{"formula": "BiSb3Se6", "case": "two-dimensional crystal, biaxial strain ε∥ = +2.25%", "xc": "MS2", "electron affinity [eV]": 5.18}